DFT results

Compound & Space group & System & Theory & Result & expt. \\
\hline
Cr₅B₄ & P4̄m2, No. 115 & spin-paired calculation & r²SCAN & crystal density 6.54 g cm⁻³; cohesive energy (E_coh) 5.03 eV atom⁻¹; D(E_F) 0.506 per eV per atom & - \\
SiSe & C2 & - & r²SCAN+rVV10 & crystal density 3.81 g cm⁻³; energy above the convex hull of competing phases 46 meV/atom; cohesive energy (E_coh) 4.09 eV atom⁻¹ & - \\
Zn₃BaO₄ & P6₅22, No. 179 & - & r²SCAN & crystal density 5.83 g cm⁻³; energy above the convex hull of competing phases 91 meV/atom; cohesive energy (E_coh) 4.09 eV atom⁻¹ & - \\
SnFe₂Sc & Fm3̄m, No. 225 & spin-paired calculation & r²SCAN & crystal density 7.85 g cm⁻³; cohesive energy (E_coh) 4.01 eV atom⁻¹; D(E_F) 1.359 per eV per atom & - \\
BiSbS & Pmmn, No. 59 & - & r²SCAN+rVV10 & crystal density 7.18 g cm⁻³; energy above the convex hull of competing phases 109 meV/atom; cohesive energy (E_coh) 2.95 eV atom⁻¹; D(E_F) 0.32 per eV per atom & - \\
NiCu₂SiS₄ & Fmm2, No. 42 & - & r²SCAN & crystal density 4.08 g cm⁻³; energy above the convex hull of competing phases 11 meV/atom; cohesive energy (E_coh) 4.15 eV atom⁻¹; D(E_F) 0.19 per eV per atom & - \\
RhBi2 & P-1 & - & r²SCAN+rVV10 & crystal density 11.34 g cm⁻³; energy above the convex hull of competing phases 19 meV/atom; cohesive energy (E_coh) 3.85 eV atom⁻¹; D(E_F) 0.18 per eV per atom & RhBi2 (α, P21/c): density = 12.06 g/cm³ (powder, 293 K, annealed at 250 C, immersion in CCl4) \\
TiAl₂Te₅ & P6₃/mmc, No. 194 & - & r²SCAN+rVV10 & crystal density 5.62 g cm⁻³; energy above the convex hull of competing phases 118 meV/atom; cohesive energy (E_coh) 3.64 eV atom⁻¹; D(E_F) 0.38 per eV per atom & - \\
InY₃N₄ & Pm3̄m, No. 221 & - & r²SCAN & crystal density 6.37 g cm⁻³; cohesive energy (E_coh) 5.66 eV atom⁻¹; D(E_F) 0.005 per eV per atom & - \\
Be2B6O11 & P-1 & - & GGA-PBEsol & crystal density 3.18 g cm⁻³; energy above the convex hull of competing phases 27 meV/atom & - \\
BaB4O7 & Pmn21 & - & r²SCAN & crystal density 4.56 g cm⁻³; energy above the convex hull of competing phases -12 meV/atom; cohesive energy (E_coh) 6.70 eV atom⁻¹ & BaB4O7 (monoclinic, P21/c): density = 3.57 g/cm³ (single crystal) \\
ordered W₀.₅Mo₀.₅N₂ & Pmmn, No. 59 & - & r²SCAN+rVV10 & crystal density 9.86 g cm⁻³; energy above the convex hull of competing phases 44 meV/atom; cohesive energy (E_coh) 6.06 eV atom⁻¹ & - \\